With collision-limit rate theory on ωB97M-V//ωB97X-D3(BJ), we obtain for the gas-phase ligand exchange Cu(P(CH3)3)Cp + AlCl3 → Cu(P(CH3)3)Cl + AlCpCl2 (remark: not checked against measurements; no saddle was found, and the real rate may be far lower; the pair may be trapped as a complex) a log10 per-collision reaction probability (upper bound, 100 °C, high-pressure limit) of -0.2, a log10 per-collision reaction probability (upper bound, 200 °C, high-pressure limit) of -0.2, a log10 per-collision reaction probability (upper bound, 300 °C, high-pressure limit) of -0.2 and a log10 per-collision reaction probability (upper bound, 400 °C, high-pressure limit) of -0.2.
With r²SCAN molecular dynamics, we obtain for the recoil ejection of Pt from the surface of bare (110) face of Pt (outermost platinum atom, bonded to 7 Pt neighbors in the surface, launched outward along the normal with 6.973 eV, 0.87 nm² surface cell at 0 K, one trajectory) a potential energy gain after 236.06 fs of 6.20 eV and a potential energy gain after 314.06 fs of 6.25 eV.
With HSE06-D3(BJ)//r²SCAN+rVV10, we obtain for the reaction O-H* + O-WF5* → (O)2WF4* + HF (later ligand exchange; following O-H* + WF6 → O-WF5* + HF; the grafted W is bonded to one O of the surface) on α-cristobalite SiO2(101) with 4.9 single silanols per nm² (1.63 nm² cell) (remark: not checked against measurements) an overall reaction energy, products separated of 0.66 eV, a reaction energy to the separated products at the best site found of 0.49 eV, a ΔE_rxn (adsorbed products, before desorption) of 0.97 eV and an energy of desorption of the gaseous product of -0.31 eV.
Calculations on an O atom (bonded to 1 Si at 1.60 Å and 1 In at 2.08 Å with an angle of 135°; 2.4 Å from the defect's centre; 0.7 Å into the amorphous SiO2 from the interface) at interstitial H (charge +1; 0.6 Å into the amorphous InGaZnO4 from the interface) in a stack of SiO2 on InGaZnO4 (both amorphous, model 2) with r²SCAN ΔSCF on HSE06 geometries (remark: atoms' shifts narrowly missed their lab check; one small model of the interface; atoms move off their sites; includes this model's interface dipole) yield a ΔBE(O 1s) vs. the interior mean of defect-free amorphous InGaZnO4 of 1.28 eV.